compound, symmetry, system, functional, remark, reciprocal of the direction-averaged inverse hole effective mass [mₑ]
MgLi2SnS4, P-42m, -, SOGGA, -, 0.690
Si2H7NS, "Cc, No. 9", "+1.5% biaxial strain in (001), no Poisson relaxation", r2SCAN+rVV10, doubtful, 1.882
Ca3In2O6, I4/mmm, -, DFT-r2SCAN, -, 0.903
C4Cl6, "C2/m, No. 12", pressure: 3 GPa, HSE06+D3, doubtful, 1.506